DFT results

formula  space group  system  method  remark  specific surface energy [J m⁻²]
WZnN₂(112̄0) slab  P6₃/mmc  4.3 Å film  PET-OMat-S (machine-learned potential)  -  2.07
Au₄Ca₅Ge(110) slab  P4/mmm  7.5 Å film  optB88-vdW  doubtful: it includes the strain energy of another functional's geometry  0.81
Ag₂GeTe₃(010) slab  Imm2  13.1 Å film  SevenNet-0 (machine-learned potential)  -  0.11
LuB12  Fm-3m  (001) surface, 11.1 Å film  PBEsol  -  3.95
ordered Hf₀.₅Ti₀.₅N(101̄0) slab  P3̄m1  3.6 Å film  PET-MAD-S 1.6 (machine-learned potential)  -  2.93
MoSi2-type Al₂Os(001) slab  -  8.3 Å film  WC  doubtful: it includes the strain energy of another functional's geometry  2.12
Ti4GaC2Se  P-6m2  (11-20) surface, 7.8 Å film  HSE06  doubtful: it includes the strain energy of another functional's geometry  2.23
Cd2SnSiAs4  I-4  (100) surface, 14.9 Å film  HSE06  -  0.69
AlRuNbMg(110) slab  F4̄3m  4.4 Å film  PET-MAD-S 1.6 (machine-learned potential)  -  1.57
Ag₂ScY₃(110) slab  P4/mmm  7.5 Å film  mBEEF  doubtful: it includes the strain energy of another functional's geometry  0.97
BaScAuTe3  Cmcm  (110) surface, 4.2 Å film  PET-MAD-S 1.6 (machine-learned potential)  doubtful: the cells may differ in a second way, such as a distortion that only some of them made, so their differences needn't come from the stated change  0.49
Zr6ZnSb2  P-62m  (10-10) surface, 6.6 Å film  MACE-MPA-0 (machine-learned potential)  -  1.30